| Crystal | Symmetry | Case | Theory | Result |
|---|---|---|---|---|
| Cd2SSe | P3m1 | (11-20) surface, 8.6 Å film | DFT (LDA) | electron affinity 4.52 eV |
| chalcopyrite silver indium selenide (110) surface | - | 6.4 Å thick layer | DFT-r2SCAN | ionisation energy 5.90 eV |
| epsilon-tantalum nitride | No. 189 | - | optB88-vdW | density of states N(E) averaged over approximately EF ± 0.2 eV 0.095 states/eV per atom |
| tetragonal AlIn | No. 123 | - | RPBE | mean atomic volume 22.7 Å³ per atom |
| hexagonal LaPd5 | No. 191 | - | rev-vdW-DF2 | density of states N(E) averaged over approximately EF ± 0.4 eV 0.706 states/eV per atom |
| Sn2CGe | R3m | (11-20) surface, 5.9 Å film | DFT-PBEsol | calculated VBM–CBM gap 0.17 eV |
| RuRh | R-3m | (11-20) surface, 6.7 Å film | DFT-PBE | work function 4.39 eV |
| LiAg3 | I4/mmm | Ni substituting for Ag (site 1 of 2), 4.17% Ni | DFT-PBEsol | density of states N(E) averaged over approximately EF ± 0.4 eV 0.309 states/eV per atom |
| cubic In4Sb3As | No. 215 | neutral missing Sb atom, supercell size: 32 atoms | DFT-PBEsol | average outward breathing displacement of the defect's nearest neighbours -0.534 Å; maximum host-atom displacement 0.582 Å |
| orthorhombic hafnium carbide | No. 71 | - | DFT-PBEsol | mean atomic volume 12.3 Å³ per atom |
| trigonal NbVC | No. 156 | neutral antisite vanadium on the Nb sublattice, supercell size: 27 atoms | DFT-PBEsol | density of states N(E) averaged over approximately EF ± 0.4 eV 0.635 states/eV per atom |
| rhombohedral AgAl (11-20) surface | No. 166 | 4.4 Å thick layer | DFT-PBE | density of states N(E) averaged over approximately EF ± 0.2 eV 0.675 states/eV per atom |